Relaxed structures from a DFT study of interstitial Ni at the 90° Shockley partial in Si (Fd-3m)

They can include metastable forms and reference structures, such as a clean host or a free molecule. Learned potentials proposed many of the starting structures, and made any amorphous part.

The defect in the dipole's cell (NiSi576), relaxed in r2SCAN:
577
Lattice="18.8433 -18.9121 -0.0004 21.0148 18.9121 -0.0003 0 0 15.3992" pbc="T T T"
Si 23.083 -12.991 0.045
Si 18.673 -12.2 0.042
Si 25.256 -12.159 0.035
Si 11.933 -9.84 0.036
Si 14.173 -9.042 0.002
Si 9.706 -5.785 0.049
Si 30.645 3.459 0.028
Si 26.255 9.06 0.001
Si 28.494 9.862 0.036
Si 15.171 12.169 0.034
Si 21.754 12.212 0.041
Si 17.346 12.994 0.045
Si 21.007 -16.151 0.106
Si 16.554 -15.348 0.095
Si 16.459 -12.987 0.051
Si 7.475 -6.652 0.054
Si 9.695 -3.369 0.069
Si 31.786 -2.912 0.112
Si 5.066 -2.746 0.112
Si 35.356 2.761 0.107
Si 8.647 2.897 0.128
Si 4.34 3.568 0.104
Si 30.731 5.84 0.054
Si 32.97 6.675 0.055
Si 23.969 13 0.051
Si 17.249 15.343 0.104
Si 23.87 15.36 0.096
Si 19.42 16.163 0.105
Si 37.947 -0.39 0.199
Si 2.481 0.404 0.198
Ni 31.634 1.446 0.236
Si 4.738 -0.391 0.264
Si 35.691 0.405 0.264
Si 9.09 0.619 0.534
Si 31.249 -0.702 0.625
Si 11.36 0.628 1.422
Si 29.001 -0.648 1.464
Si 15.744 -0.395 1.687
Si 22.412 -0.385 1.75
Si 18.006 0.396 1.749
Si 24.673 0.405 1.69
Si 26.361 -5.938 1.84
Si 26.41 -3.605 1.8
Si 13.149 -3.471 1.823
Si 19.901 -3.539 1.823
Si 28.619 -2.93 1.79
Si 15.449 -2.74 1.816
Si 22.136 -2.734 1.812
Si 18.284 2.745 1.811
Si 24.963 2.751 1.817
Si 11.776 2.91 1.782
Si 27.259 3.489 1.822
Si 13.991 3.596 1.799
Si 20.52 3.551 1.823
Si 14.054 5.934 1.839
Si 15.301 -9.828 1.931
Si 21.945 -9.847 1.917
Si 28.521 -9.799 1.862
Si 17.532 -9.048 1.918
Si 24.14 -9.043 1.905
Si 30.74 -6.789 1.859
Si 17.562 -6.686 1.874
Si 24.157 -6.701 1.863
Si 13.086 -5.852 1.88
Si 19.794 -5.897 1.864
Si 20.63 5.91 1.864
Si 27.336 5.868 1.88
Si 16.259 6.703 1.862
Si 22.863 6.702 1.874
Si 9.686 6.798 1.858
Si 16.282 9.047 1.904
Si 22.898 9.065 1.917
Si 11.905 9.807 1.863
Si 25.13 9.85 1.931
Si 18.479 9.851 1.917
Si 17.695 -16.141 2.029
Si 19.892 -15.349 2.023
Si 13.109 -12.998 1.99
Si 19.786 -12.993 1.974
Si 15.331 -12.196 1.972
Si 21.983 -12.2 1.964
Si 10.815 -9.021 1.962
Si 10.828 -6.617 1.962
Si 32.919 -5.984 1.966
Si 6.318 -5.884 1.985
Si 32.862 -3.652 2.037
Si 6.244 -3.512 2.024
Si 34.992 -2.764 2.036
Si 8.465 -2.647 2.031
Si 5.438 2.769 2.039
Si 34.218 3.549 2.033
Si 7.567 3.661 2.041
Si 7.508 5.992 1.967
Si 29.594 6.639 1.97
Si 29.608 9.043 1.964
Si 18.443 12.205 1.965
Si 25.106 12.22 1.97
Si 20.639 13.003 1.973
Si 20.534 15.359 2.022
Si 22.731 16.153 2.029
Si 1.411 -0.399 2.117
Si 39.018 0.411 2.117
Si 32.002 2.719 2.079
Si 34.614 -0.42 2.201
Si 5.805 0.422 2.213
Si 8.085 -0.31 2.393
Si 32.348 0.338 2.39
Si 12.374 -0.303 3.417
Si 28.025 0.308 3.444
Si 25.737 -0.4 3.596
Si 14.668 0.406 3.587
Si 29.649 -3.749 3.736
Si 16.552 -3.537 3.747
Si 23.198 -3.531 3.743
Si 18.813 -2.75 3.744
Si 25.419 -2.745 3.719
Si 12.025 -2.645 3.74
Si 19.082 -0.399 3.68
Si 21.337 0.409 3.682
Si 14.997 2.749 3.716
Si 28.388 2.653 3.733
Si 21.606 2.76 3.745
Si 17.219 3.54 3.74
Si 23.866 3.55 3.749
Si 10.773 3.758 3.733
Si 18.64 -9.84 3.848
Si 25.226 -9.825 3.835
Si 27.423 -9.051 3.79
Si 20.854 -9.048 3.837
Si 14.199 -6.665 3.809
Si 20.884 -6.69 3.795
Si 27.425 -6.731 3.77
Si 29.645 -6.054 3.772
Si 16.453 -5.9 3.794
Si 23.098 -5.888 3.784
Si 17.324 5.896 3.782
Si 23.97 5.913 3.794
Si 10.78 6.062 3.771
Si 12.999 6.739 3.769
Si 19.539 6.699 3.794
Si 26.225 6.679 3.81
Si 13.002 9.059 3.789
Si 19.572 9.057 3.837
Si 15.199 9.834 3.834
Si 21.786 9.852 3.847
Si 16.46 -12.986 3.903
Si 23.083 -12.992 3.895
Si 18.674 -12.2 3.893
Si 25.256 -12.159 3.886
Si 11.93 -9.846 3.886
Si 14.17 -9.046 3.852
Si 7.475 -6.651 3.905
Si 9.706 -5.785 3.899
Si 9.696 -3.369 3.919
Si 30.714 3.381 3.93
Si 30.718 5.799 3.902
Si 32.951 6.667 3.906
Si 26.255 9.06 3.852
Si 28.493 9.863 3.888
Si 15.17 12.167 3.886
Si 21.754 12.212 3.891
Si 17.343 13 3.895
Si 23.969 13 3.901
Si 23.87 15.36 3.946
Si 21.007 -16.151 3.956
Si 16.566 -15.346 3.952
Si 31.772 -2.872 3.964
Si 5.067 -2.747 3.962
Si 37.942 -0.393 4.045
Si 2.482 0.404 4.048
Si 35.373 2.761 3.968
Si 8.647 2.897 3.978
Si 4.34 3.568 3.954
Si 17.243 15.353 3.953
Si 19.419 16.162 3.955
Si 4.739 -0.391 4.114
Si 35.682 0.401 4.102
Si 31.329 -0.592 4.382
Si 9.091 0.619 4.383
Si 29.063 -0.617 5.286
Si 11.36 0.629 5.272
Si 15.744 -0.395 5.537
Si 24.67 0.405 5.544
Si 28.647 -2.9 5.635
Si 22.41 -0.386 5.602
Si 18.006 0.396 5.599
Si 11.776 2.91 5.632
Si 13.99 3.596 5.648
Si 28.521 -9.798 5.712
Si 30.739 -6.789 5.708
Si 17.559 -6.69 5.724
Si 24.165 -6.693 5.713
Si 13.085 -5.852 5.729
Si 19.792 -5.899 5.715
Si 26.37 -5.925 5.69
Si 26.432 -3.587 5.651
Si 13.149 -3.472 5.673
Si 19.899 -3.54 5.674
Si 15.449 -2.74 5.666
Si 22.134 -2.735 5.664
Si 18.284 2.745 5.661
Si 24.972 2.751 5.666
Si 27.274 3.483 5.671
Si 20.52 3.55 5.673
Si 14.053 5.934 5.689
Si 20.631 5.909 5.714
Si 27.34 5.865 5.729
Si 16.259 6.704 5.712
Si 22.864 6.702 5.724
Si 9.687 6.798 5.708
Si 11.905 9.807 5.712
Si 13.093 -13.015 5.836
Si 19.788 -12.992 5.824
Si 15.32 -12.207 5.821
Si 21.985 -12.197 5.814
Si 15.295 -9.836 5.781
Si 21.948 -9.843 5.767
Si 17.527 -9.053 5.768
Si 10.815 -9.023 5.812
Si 24.144 -9.037 5.755
Si 10.828 -6.618 5.812
Si 32.915 -5.977 5.812
Si 6.318 -5.884 5.836
Si 7.508 5.992 5.817
Si 29.597 6.633 5.814
Si 16.282 9.047 5.754
Si 29.61 9.038 5.812
Si 22.898 9.065 5.767
Si 25.13 9.849 5.781
Si 18.478 9.854 5.766
Si 18.442 12.208 5.813
Si 25.107 12.22 5.82
Si 20.639 13.004 5.822
Si 17.701 -16.141 5.883
Si 19.897 -15.348 5.875
Si 32.852 -3.644 5.877
Si 6.245 -3.512 5.874
Si 34.984 -2.757 5.885
Si 8.466 -2.647 5.88
Si 31.958 2.661 5.885
Si 5.439 2.769 5.889
Si 34.181 3.525 5.873
Si 7.568 3.661 5.89
Si 20.534 15.36 5.871
Si 22.731 16.153 5.879
Si 1.41 -0.399 5.965
Si 39.015 0.41 5.963
Si 34.619 -0.409 6.056
Si 5.807 0.423 6.062
Si 8.087 -0.31 6.243
Si 32.336 0.323 6.244
Si 12.374 -0.304 7.267
Si 28.049 0.315 7.278
Si 25.754 -0.396 7.441
Si 14.667 0.406 7.437
Si 19.081 -0.399 7.531
Si 21.336 0.409 7.533
Si 27.423 -9.049 7.639
Si 20.885 -6.689 7.644
Si 27.426 -6.73 7.619
Si 29.645 -6.053 7.621
Si 16.453 -5.901 7.644
Si 23.1 -5.886 7.633
Si 29.651 -3.748 7.585
Si 16.551 -3.538 7.597
Si 23.203 -3.529 7.591
Si 18.812 -2.75 7.595
Si 25.425 -2.739 7.567
Si 12.024 -2.645 7.589
Si 14.996 2.749 7.565
Si 28.4 2.657 7.589
Si 21.608 2.76 7.593
Si 17.218 3.54 7.588
Si 23.87 3.549 7.596
Si 10.773 3.758 7.583
Si 17.324 5.896 7.631
Si 23.971 5.912 7.644
Si 10.78 6.063 7.621
Si 12.999 6.74 7.619
Si 19.539 6.699 7.642
Si 13.003 9.06 7.639
Si 23.085 -12.991 7.745
Si 18.672 -12.201 7.742
Si 25.257 -12.158 7.736
Si 11.931 -9.847 7.736
Si 18.639 -9.841 7.698
Si 25.227 -9.824 7.685
Si 14.17 -9.047 7.702
Si 20.854 -9.047 7.686
Si 14.198 -6.666 7.659
Si 9.706 -5.786 7.749
Si 26.227 6.677 7.659
Si 19.572 9.057 7.684
Si 26.256 9.059 7.701
Si 15.198 9.837 7.683
Si 21.786 9.852 7.696
Si 28.495 9.86 7.736
Si 15.168 12.172 7.732
Si 21.755 12.212 7.74
Si 17.342 13.002 7.743
Si 23.969 13 7.75
Si 21.012 -16.15 7.806
Si 16.555 -15.348 7.797
Si 16.457 -12.988 7.752
Si 7.475 -6.653 7.755
Si 9.695 -3.37 7.769
Si 31.777 -2.885 7.82
Si 5.067 -2.746 7.811
Si 35.357 2.759 7.812
Si 8.647 2.897 7.828
Si 30.73 3.383 7.773
Si 4.343 3.569 7.804
Si 30.719 5.799 7.751
Si 32.95 6.665 7.755
Si 17.241 15.355 7.8
Si 23.871 15.36 7.795
Si 19.418 16.163 7.803
Si 37.946 -0.391 7.895
Si 2.485 0.405 7.895
Si 4.741 -0.391 7.962
Si 35.687 0.402 7.958
Si 31.334 -0.608 8.232
Si 9.09 0.619 8.233
Si 29.066 -0.618 9.131
Si 11.36 0.629 9.122
Si 15.743 -0.395 9.386
Si 22.415 -0.385 9.45
Si 18.004 0.396 9.448
Si 24.678 0.405 9.39
Si 26.371 -5.924 9.54
Si 26.433 -3.585 9.5
Si 13.148 -3.472 9.522
Si 19.901 -3.54 9.523
Si 28.648 -2.9 9.484
Si 15.448 -2.74 9.515
Si 22.137 -2.734 9.512
Si 18.282 2.745 9.509
Si 24.972 2.751 9.515
Si 11.776 2.91 9.482
Si 27.274 3.484 9.52
Si 13.99 3.596 9.498
Si 20.517 3.551 9.52
Si 14.054 5.934 9.539
Si 15.295 -9.837 9.631
Si 21.948 -9.843 9.616
Si 28.521 -9.798 9.562
Si 17.527 -9.053 9.618
Si 24.144 -9.037 9.605
Si 30.739 -6.787 9.557
Si 17.56 -6.69 9.574
Si 24.166 -6.693 9.562
Si 13.085 -5.852 9.579
Si 19.793 -5.899 9.564
Si 20.63 5.91 9.563
Si 27.34 5.864 9.58
Si 16.259 6.704 9.561
Si 22.863 6.702 9.573
Si 9.687 6.798 9.557
Si 16.282 9.048 9.602
Si 22.898 9.065 9.616
Si 11.905 9.809 9.562
Si 25.13 9.85 9.629
Si 18.479 9.852 9.614
Si 17.698 -16.14 9.727
Si 19.895 -15.347 9.721
Si 13.093 -13.016 9.686
Si 19.788 -12.992 9.672
Si 15.319 -12.208 9.671
Si 21.985 -12.197 9.663
Si 10.815 -9.023 9.661
Si 10.827 -6.618 9.662
Si 32.918 -5.98 9.664
Si 6.318 -5.883 9.684
Si 32.858 -3.648 9.732
Si 6.245 -3.512 9.723
Si 34.988 -2.759 9.736
Si 8.466 -2.647 9.73
Si 31.957 2.657 9.735
Si 5.44 2.769 9.739
Si 34.179 3.523 9.726
Si 7.568 3.661 9.741
Si 7.509 5.993 9.667
Si 29.599 6.629 9.666
Si 29.611 9.035 9.662
Si 18.443 12.205 9.659
Si 25.106 12.22 9.669
Si 20.64 13.003 9.671
Si 20.536 15.359 9.718
Si 22.733 16.153 9.727
Si 1.416 -0.398 9.812
Si 39.025 0.412 9.809
Si 34.623 -0.412 9.908
Si 5.806 0.423 9.912
Si 8.086 -0.31 10.093
Si 32.341 0.321 10.087
Si 12.374 -0.303 11.117
Si 28.049 0.31 11.13
Si 25.754 -0.397 11.291
Si 14.667 0.406 11.287
Si 29.65 -3.748 11.435
Si 16.551 -3.538 11.446
Si 23.203 -3.529 11.441
Si 18.812 -2.75 11.443
Si 25.425 -2.74 11.417
Si 12.024 -2.645 11.439
Si 19.081 -0.399 11.379
Si 21.336 0.409 11.379
Si 14.997 2.749 11.415
Si 28.39 2.653 11.44
Si 21.601 2.761 11.44
Si 17.219 3.54 11.438
Si 23.86 3.55 11.44
Si 10.774 3.758 11.433
Si 18.64 -9.839 11.547
Si 25.226 -9.824 11.534
Si 20.855 -9.047 11.536
Si 27.423 -9.049 11.489
Si 14.198 -6.665 11.508
Si 20.886 -6.688 11.493
Si 27.426 -6.729 11.469
Si 29.645 -6.053 11.471
Si 16.453 -5.9 11.493
Si 23.1 -5.886 11.482
Si 17.324 5.897 11.481
Si 23.97 5.913 11.493
Si 10.78 6.063 11.47
Si 12.999 6.739 11.469
Si 19.539 6.699 11.492
Si 26.225 6.68 11.508
Si 13.003 9.06 11.489
Si 19.572 9.058 11.534
Si 26.255 9.06 11.55
Si 15.2 9.834 11.533
Si 21.786 9.852 11.546
Si 16.559 -15.346 11.644
Si 16.46 -12.986 11.601
Si 23.084 -12.991 11.595
Si 18.674 -12.199 11.591
Si 25.256 -12.158 11.585
Si 11.93 -9.847 11.585
Si 14.17 -9.046 11.551
Si 7.474 -6.651 11.603
Si 9.706 -5.785 11.598
Si 9.695 -3.369 11.619
Si 30.721 3.371 11.626
Si 30.72 5.791 11.603
Si 32.95 6.666 11.605
Si 28.493 9.863 11.583
Si 15.171 12.168 11.582
Si 21.754 12.212 11.59
Si 17.346 12.995 11.59
Si 23.969 13 11.6
Si 17.25 15.346 11.644
Si 23.87 15.36 11.645
Si 21.008 -16.151 11.655
Si 31.774 -2.879 11.665
Si 5.066 -2.746 11.661
Si 37.959 -0.392 11.738
Si 2.481 0.404 11.747
Si 35.364 2.761 11.662
Si 8.648 2.897 11.678
Si 4.34 3.569 11.653
Si 19.423 16.161 11.651
Si 4.738 -0.391 11.813
Si 35.708 0.405 11.797
Si 31.326 -0.598 12.075
Si 9.09 0.619 12.083
Si 29.066 -0.611 12.992
Si 11.36 0.629 12.972
Si 15.743 -0.395 13.236
Si 24.673 0.404 13.238
Si 28.651 -2.897 13.335
Si 22.412 -0.386 13.298
Si 18.006 0.396 13.298
Si 11.776 2.91 13.332
Si 13.991 3.596 13.348
Si 28.521 -9.798 13.411
Si 30.74 -6.788 13.407
Si 17.561 -6.688 13.423
Si 24.166 -6.692 13.412
Si 13.086 -5.852 13.428
Si 19.793 -5.898 13.413
Si 26.372 -5.923 13.39
Si 26.434 -3.584 13.351
Si 13.149 -3.471 13.372
Si 19.899 -3.539 13.372
Si 15.449 -2.74 13.365
Si 22.134 -2.735 13.361
Si 18.284 2.745 13.36
Si 24.953 2.75 13.357
Si 27.244 3.486 13.357
Si 20.519 3.551 13.371
Si 14.054 5.934 13.389
Si 20.63 5.91 13.413
Si 27.336 5.866 13.429
Si 16.259 6.703 13.411
Si 22.863 6.702 13.423
Si 9.687 6.798 13.407
Si 11.905 9.808 13.412
Si 13.103 -13.007 13.531
Si 19.788 -12.992 13.522
Si 15.326 -12.2 13.52
Si 21.985 -12.197 13.513
Si 15.299 -9.832 13.48
Si 21.948 -9.843 13.466
Si 10.815 -9.022 13.51
Si 17.53 -9.05 13.467
Si 24.144 -9.036 13.454
Si 10.828 -6.617 13.511
Si 32.919 -5.982 13.511
Si 6.318 -5.884 13.534
Si 7.508 5.992 13.516
Si 29.596 6.637 13.509
Si 16.282 9.047 13.453
Si 29.609 9.041 13.509
Si 22.898 9.065 13.466
Si 25.129 9.85 13.48
Si 18.479 9.852 13.465
Si 18.444 12.205 13.511
Si 25.106 12.221 13.519
Si 20.64 13.004 13.522
Si 17.696 -16.14 13.578
Si 19.893 -15.348 13.572
Si 32.866 -3.649 13.567
Si 6.244 -3.512 13.573
Si 35.005 -2.777 13.582
Si 8.465 -2.647 13.58
Si 31.977 2.664 13.571
Si 5.438 2.769 13.589
Si 34.184 3.536 13.569
Si 7.567 3.661 13.59
Si 20.535 15.36 13.571
Si 22.731 16.153 13.578
Si 1.41 -0.398 13.666
Si 34.676 -0.432 13.746
Si 39.016 0.411 13.664
Si 5.805 0.423 13.762
Si 8.085 -0.31 13.943
Si 32.422 0.29 13.881
Si 12.374 -0.304 14.966
Si 28.046 0.315 14.985
Si 25.75 -0.395 15.139
Si 14.668 0.406 15.136
Si 19.082 -0.398 15.229
Si 21.337 0.409 15.23
Si 27.423 -9.051 15.338
Si 20.884 -6.689 15.343
Si 27.424 -6.732 15.319
Si 29.645 -6.056 15.321
Si 16.454 -5.899 15.343
Si 23.098 -5.887 15.332
Si 29.646 -3.751 15.287
Si 16.552 -3.536 15.296
Si 23.2 -3.53 15.289
Si 18.813 -2.749 15.293
Si 25.42 -2.74 15.265
Si 12.025 -2.645 15.289
Si 14.997 2.749 15.265
Si 28.353 2.669 15.273
Si 21.605 2.761 15.293
Si 17.219 3.54 15.289
Si 23.865 3.55 15.295
Si 10.773 3.757 15.282
Si 17.324 5.896 15.331
Si 23.969 5.912 15.343
Si 10.78 6.062 15.32
Si 12.999 6.739 15.318
Si 19.539 6.699 15.343
Si 13.002 9.059 15.339
Si 18.64 -9.84 15.397
Si 25.226 -9.825 15.384
Si 20.854 -9.048 15.386
Si 14.2 -6.662 15.358
Si 26.223 6.68 15.358
Si 19.572 9.057 15.385
Si 15.199 9.835 15.383
Si 21.786 9.852 15.397
